{"formula": "asymmetric Σ17 GB (1 5̄ 5)∥(7̄ 1̄ 1) in bcc Mo, θ = 61.9°, with C on an interstitial site", "case": "site ranked 1 of 64 from the most stable by a learned potential, 0.71 solute atoms per nm²", "xc": "DFT-PBEsol", "remark": "not checked against measurements", "segregation energy from its most stable site in bulk Mo (negative if bound) [eV]": -2.33}